{"compound": "α-cristobalite SiO2(101) with 4.9 single silanols per nm²", "system": "C atom (in C6H19HfN4; bonded to 2 H, N and C; one of 2 alike) of the adsorbed product of the step O-Hf(NEtMe)3* + N2H4 → O-Hf(NEtMe)2(NHNH2)* + HNEtMe (earlier: Hf(NEtMe)4 binds at O-H and loses NEtMe as HNEtMe), coverage 0.61 per nm²", "method": "PBEsol ΔSCF on r²SCAN+rVV10 geometries", "remark": "its lab check passed, but had no case like this; the product may have lower forms", "C 1s XPS peak position on a binding-energy scale zeroed at the adsorbate-free surface's vacuum level and calibrated with one measured line [eV]": 290.75}